First-principles data

Zn2Al2O5 in P63/mmc was studied in PBEsol, where its crystal density equals 4.779 g cm⁻³, its mean nearest-neighbor separation equals 1.915 Å, its unit-cell parameter a equals 3.086 Å, its c equals 22.30 Å and its average first-shell bond length around the Al site equals 1.929 Å.
Experiment gives Ni3Pt (Pm-3m) a = 3.65 Å (L1_2). Within PBEsol, Cu3Au-type Ni3Pt is found to have a crystal density of 13.18 g cm⁻³, a mean nearest-neighbor separation of 2.548 Å, a unit-cell parameter a of 3.603 Å and an average distance from the Ni site to its 12 nearest neighbors of 2.548 Å.
rhombohedral Mo1 Nb1 in #166 was studied in r2SCAN, where its crystal density equals 9.118 g cm⁻³, its mean nearest-neighbor separation equals 2.734 Å, its unit-cell parameter a equals 3.100 Å, its c equals 12.40 Å and its shortest Mo–X distance (X any atom) equals 2.734 Å.
Within PBEsol, monoclinic As5 Ga2 In4 Sb1 in #5 is found to have a crystal density of 5.546 g cm⁻³, a mean nearest-neighbor separation of 2.572 Å, a unit-cell parameter a of 6.013 Å, a length of lattice vector b of 18.14 Å, a c of 6.014 Å and a ∠(a, c) of the conventional cell of 90.20 °.
cubic double perovskite Sr2GaTaO6 was studied in PBEsol, where its crystal density equals 7.065 g cm⁻³, its mean nearest-neighbor separation equals 2.134 Å, its unit-cell parameter a equals 7.887 Å and its average distance from the Ta site to its 6 nearest neighbors equals 1.974 Å.
cubic O4 Si1 Ti1 in #216 was studied in PBEsol, where its crystal density equals 1.880 g cm⁻³, its mean nearest-neighbor separation equals 1.655 Å, its unit-cell parameter a equals 7.908 Å and its average distance from the Ti site to its 4 nearest neighbors equals 1.797 Å.
Within rev-vdW-DF2, monoclinic Ge1 S1 Si2 in #8 (at 1.5 GPa) is found to have a crystal density of 3.178 g cm⁻³, a mean nearest-neighbor separation of 2.313 Å and an average first-shell bond length around the Ge site of 2.979 Å.
In experiments on BeSe (sphalerite, F-43m), the density is 4.315 g/cm³. Within PBEsol, wurtzite BeSe is found to have a crystal density of 4.312 g cm⁻³, a mean nearest-neighbor separation of 2.222 Å, a unit-cell parameter a of 3.620 Å, a c of 5.971 Å and an average distance from the Se site to its 4 nearest neighbors of 2.224 Å.